Within r2SCAN, a neutral vacant cobalt site (Va_Co) in Co-Cu-Al compound CoCu6Al (P4/mmm) (32 atoms per supercell) is found to have a mean outward shift of the defect site's first shell of neighbours of -0.024 Å and a largest shift of a host atom of 0.036 Å.
SrSn2Te3 (Immm) was studied in PBEsol, where its formation energy equals -0.7 eV per atom.
LaPd2Hg2 (Fmmm) was studied in r2SCAN, where its elastic Debye temperature equals 102.1 K.
Within WC, copper substituting for magnesium (Cu_Mg) in Mg2GaPN4 (Pmn2_1) (25% Cu doping) is found to have a net spin moment of the cell of 0.984 μB and a largest spin moment on one atom of 0.419 μB.
Within r2SCAN, the (0 0 1) face of scandium sulfide Sc5S2 (C2/c) (thickness t = 9.3 Å) is found to have a density of states within about 0.2 eV of the Fermi level of 1.196 states/eV per atom.
Within OFR2, Sc6O4N (C2) is found to have a calculated band gap of 0.0 eV.
Within TASK, a sheet of HfSeH2 (R-3m) (1 layer) is found to have a calculated band gap of 1.6 eV.
Within r²SCAN+rVV10, the Ir-Pt compound Ir8Pt (I4/mmm) is found to have a density of states within about 0.2 eV of the Fermi level of 0.981 states/eV per atom.
The (100) surface of MgHgS2 (Pna21) (7.1 Å film) was studied in HSE06, where its calculated band gap equals 2.8 eV.
A neutral vacant silicon site (Va_Si) in CaNbSi2O7 (C2) (33 atoms per supercell) was studied in PBEsol, where its density of states within about 0.4 eV of the Fermi level equals 0.346 states/eV per atom.
A sheet of CrSeBr (P3m1) (1 layer) was studied in LDA, where its magnetic moment equals 1.0 μB per atom.
Within r2SCAN, the Sc-Pd-Al compound Sc2Pd3Al (P-3m1) is found to have a lattice constant a of 4.546 Å, a lattice constant c of 11.13 Å, a density of 7.272 g/cm³, a mean distance to the nearest neighbour of 2.721 Å and a shortest distance between two atoms of 2.695 Å.